Calculated properties

formula & space group & case & theory & remark & result \\
\hline
monoclinic TaNbAl$_{6}$ & C2, monoclinic & - & r²SCAN+rVV10 & doubtful: it includes the strain energy of another functional's geometry & relative energy taking the C2/m atomic ordering with 50% unlike-species pairs as zero -0.110 meV per atom \\
alpha-GeTe & R3m & - & DFT (PBEsol) & - & softest optical mode frequency at q = 0 (negative if unstable) 80.87 cm^-1 \\
trigonal Mo$_{3}$Se$_{4}$Te$_{2}$ & P$\bar{3}$m1, trigonal & - & rev-vdW-DF2 & - & cell volume per atom 22.0 Å³ per atom \\
orthorhombic Fe$_{3}$Co$_{2}$Ni & Cmmm, orthorhombic & uniaxial strain ε = -1.5% along [010] & EAM (force field) & doubtful: it relaxed to a cell whose proportions differ from the given one's by over 8% & elastic strain energy 1.111 meV per atom; axial stress under uniaxial loading (tensile positive) -2.033 GPa \\